{"formula": "La2LuAg", "sg": "No. 139", "xc": "MACE-MPA-0 (machine-learned potential)", "C44 [GPa]": 24.93, "Poisson's ratio (Voigt–Reuss–Hill average)": 0.249, "aggregate compressional wave velocity VP [km/s]": 2.767, "shear sound speed (polycrystalline) [km/s]": 1.599, "Debye temperature ΘD from the average sound velocity [K]": 169.7}